We ran MACE-MPA-0+D3(BJ) (machine-learned potential) on InAl₃As₂Sb₂ (space group R3m) (remark: without LO-TO splitting) and found that its ω_max(Γ) is 354 cm-1.
We ran r²SCAN on BaSrZnAl (space group R3m) and found that its a is 4.516 angstrom and its c-axis lattice parameter is 26.18 angstrom.
When a neutral native In interstitial in In₃Al₅N₆P₂ (space group P3m1) (64-atom simulation cell) is calculated with HSE, the average DOS within approximately ±0.4 eV of the Fermi level is 0.036 states/eV per atom.
When Te substituting for P (8-fold site) in Sr2HgP2 (space group Cmc21) (1 in 12) is calculated with r2SCAN+SOC (remark: doubtful: it includes the strain energy of another functional's geometry), the ΔE_sub is -0.16 eV.
We ran DFT-LDA on Hf₅In(10-10) (space group P-62m) (t_film = 18.8 Å) and found that its average DOS within approximately ±0.2 eV of the Fermi level is 1.007 states/eV per atom.
When Sc on the Y site (12-fold site) in Y₄CuIn (space group P2₁/m) (substituted fraction x = 1/16) is calculated with r²SCAN, the a is 5.265 angstrom, the unit-cell edge length b is 7.127 angstrom, the c-axis lattice parameter is 8.645 angstrom, the mean distance between the dopant and its 12 nearest neighbours is 3.381 angstrom and the lattice volume change on a per-atom basis is -1.199 %.
When Rb₂MgClBr₃(100) (space group Immm) (t_film = 12.5 Å) is calculated with HSE, the electron affinity is 1.78 eV.
We ran r²SCAN on a (110)-oriented film of Ta₂NbRu₂Cu (roughly 8 angstroms thick) and found that its electron work function is 4.43 eV.
When Li₂YLuS₄ (space group I-4m2) is calculated with GGA-PBEsol, the harmonic average of the effective mass of holes over crystal directions is 0.532 m_0, the Hill shear modulus is 41.00 GPa, the Young's modulus (Voigt–Reuss–Hill average) is 100.5 GPa, the highest zone-center phonon frequency of the computed cell is 306.9 cm-1, the mixing energy relative to LiLuS₂ and LiYS₂ in the I41/amd structure is 1.853 meV atom⁻¹ and the ν_VRH is 0.225.
When the (010) surface of LiCaGaN2 (space group P21/c) (10.3 Å film) is calculated with PET-OMat-S (machine-learned potential), the γ_surf is 1.23 J m-2.
When NaRhS₂ (space group P-3m1) is calculated with GGA-PBEsol, the bulk elastic modulus is 74 GPa.
We ran HSE on a neutral vacant Rh site in CrFe₄Rh (space group F-43m) (24-atom supercell, referenced to the pure elements) (remark: doubtful: it includes the strain energy of another functional's geometry) and found that its E_form is 4.34 eV.
When Fr₃K₂AgSbP (space group R3m) is calculated with GGA-PBEsol, the conduction-band effective mass is 0.15 m_0.
We ran HSE on La₈Zn(110) (space group I4/mmm) (t_film = 22.6 Å) and found that its calculated band gap is 0.00 eV.
When a neutral vacant Si site (site 5 of 6) in Ir₃Ni₅Si₈ (space group Cm) (32-atom supercell, referenced to the pure elements) is calculated with DFT-LDA (remark: doubtful: it includes the strain energy of another functional's geometry), the E_form is 3.37 eV.
When Ga on the Nb site in Sr₂AlNbO₆ (space group Fm-3m) (substituted fraction x = 1/4) is calculated with r2SCAN+rVV10 (remark: doubtful), the M_tot per cell is 2 μ_B.
We ran r2SCAN+rVV10 on the (110) surface of Y2NiF8 (space group C2/m) (11.0 Å film) and found that its net magnetization is 0.18 μB/atom.
We ran r2SCAN+D3(BJ) on a neutral vacant N site in HfZrN₂ (space group Pmmn) (32-atom simulation cell) and found that its average DOS within approximately ±0.4 eV of the Fermi level is 0.289 states/eV per atom.
When Pd₄Ni₄SnGe₃ (space group Fmm2) is calculated with HSE, the average DOS within approximately ±0.4 eV of the Fermi level is 0.173 states/eV per atom and the mixing energy relative to PdNiSn and PdNiGe in the P21/m structure is 20.48 meV atom⁻¹.
When In₄Al₃GaN₂As₆ (space group Cm) is calculated with GGA-PBEsol, the volume per atom is 21.6 Å3/atom.
When Ti₄ZnGeC₂(11-20) (space group P-6m2) (t_film = 6.1 Å) is calculated with DFT-LDA, the electron work function is 3.45 eV.
When a (0001)-oriented film of NiCu₂Al₂ (thickness t ≈ 10 Å (ordered-cell indices)) is calculated with GGA-PBEsol, the calculated band gap is 0.00 eV.
We ran RS-DDH on N on the O site (next to 1 Ti) in K₂Ti₂O₅ (space group C2/m) (substituted fraction x = 1/20) (remark: doubtful) and found that its calculated width of the largest electronic gap close to EF is 3.559 eV.
We ran GGA-PBEsol on the (11-20) surface of La2Au6Al (space group P-3m1) (6.3 Å film) and found that its average DOS within approximately ±0.2 eV of the Fermi level is 0.519 states/eV per atom.